DFT (PBEsol) run on RbAu3Se2 (P-3m1, no. 164), +3.6% biaxial strain parallel to (0001), zero out-of-plane strain finished: mean distance to the nearest neighbour = 2.664 Å, shortest distance from Se to its first shell of neighbours = 2.449 Å, longest distance from Se to its first shell of neighbours = 2.449 Å
HSEsol run on Li6S2HI (C2, no. 5) finished: calculated band gap = 3.94 eV